* ordered Ga0.5Al0.5Sb (space group Cm, monoclinic): LAK (remark: doubtful: it includes the strain energy of another functional's geometry) formation energy -0.24 eV per atom
* SiO2 (space group I4_1/amd, tetragonal): MACE-MPA-0 (machine-learned potential) formation energy -2.72 eV per atom; vs experiment: SiO2 (α): formation enthalpy = -910.7 kJ/mol (single crystal, 298.15 K, calorimetry)
* Al2GaN2As (space group I4mm, tetragonal): rMS-RPBEl formation energy -0.10 eV per atom
* Rb2SbSeCl5 (space group I4mm, tetragonal): HSE06 formation energy -1.23 eV per atom
* HfRh2Cu (space group P4/mmm, tetragonal): mBEEF formation energy -0.74 eV per atom
* HfPd2Cu (space group I4/mmm, tetragonal): TPSS (remark: doubtful: it includes the strain energy of another functional's geometry) formation energy -0.64 eV per atom
* AsAl3N3Sb (space group Cm, monoclinic): optB88-vdW (remark: doubtful: it includes the strain energy of another functional's geometry) formation energy -0.87 eV per atom
* TaW3S8 (space group P-6m2): r2SCAN+rVV10 formation energy -1.03 eV per atom
* BaLa2CuS5 (space group I4/mcm): PET-OMat-S (machine-learned potential) formation energy -1.73 eV per atom
* Sn3SeTe5 (space group P3m1, trigonal): MACE-MPA-0 (machine-learned potential) (remark: doubtful: it includes the strain energy of another functional's geometry) formation energy -0.16 eV per atom
* Ni2HfSi (space group Pmma, orthorhombic): PBEsol formation energy -0.64 eV per atom
* YSbS (space group P4/nmm, tetragonal): PBEsol formation energy -1.48 eV per atom
* MoIr3Ni2 (space group C2/m): RPA@PBEsol (remark: doubtful: it includes the strain energy of another functional's geometry) formation energy -0.04 eV per atom
* ZnCd2S2Se (space group I4mm): PBEsol+D3(BJ) (remark: doubtful: it includes the strain energy of another functional's geometry) formation energy -0.53 eV per atom
* LaCoSb (space group I41md): PBEsol formation energy -0.63 eV per atom
* TiMoSe2Te2 (space group C2/m, monoclinic): LDA (remark: doubtful: it includes the strain energy of another functional's geometry) formation energy -0.58 eV per atom